DFT results

## SnMoF5 (#15)
r2SCAN+U results
sizes of spin moments (with spin-orbit coupling, Mo): 1.74 μB

## CoPd12Sn3 (#123)
DFT-r2SCAN results
sizes of spin moments (with spin-orbit coupling, Co): 2.40 μB
net spin moment (with spin-orbit coupling): 3.40 μB per formula unit

## PbWF5 (#15)
r2SCAN+U results
sizes of spin moments (with spin-orbit coupling, W): 1.45 μB

## Bi2NiTiO6 (#146)
r2SCAN+U results
sizes of spin moments (with spin-orbit coupling, Ni): 1.69 μB

## HfVMn (#74)
DFT-r2SCAN results
sizes of spin moments (with spin-orbit coupling, Hf): 0.38 μB
sizes of spin moments (with spin-orbit coupling, V): 1.39 μB
sizes of spin moments (with spin-orbit coupling, Mn): 2.66 μB
net spin moment (with spin-orbit coupling): 0.29 μB per formula unit

## Ra2CuMn(P2O7)2 (#1)
r2SCAN+U results
sizes of spin moments (with spin-orbit coupling, Cu): 0.71 μB
sizes of spin moments (with spin-orbit coupling, Mn): 4.14 μB

## RaLa2Mn2O7 (#139)
r2SCAN+U results
sizes of spin moments (with spin-orbit coupling, Mn): 3.53 μB
net spin moment (with spin-orbit coupling): 8.00 μB per formula unit

## UPtAl (P-62m)
DFT-r2SCAN results
sizes of spin moments (with spin-orbit coupling, U): 1.99 μB

## TlFe2S2 (#63)
DFT-r2SCAN results
sizes of spin moments (with spin-orbit coupling, Fe): 2.93 μB

## Tl3TiF6 (#71)
r2SCAN+U results
sizes of spin moments (with spin-orbit coupling, Ti): 0.72 μB
net spin moment (with spin-orbit coupling): 1.00 μB per formula unit

## YbY2RhPd2Pb3 (#38)
DFT-r2SCAN results
sizes of spin moments (with spin-orbit coupling, Yb): 0.18 μB

## CsPb2NpCl8 (#2)
r2SCAN+U results
sizes of spin moments (with spin-orbit coupling, Np): 3.57 μB
net spin moment (with spin-orbit coupling): 3.88 μB per formula unit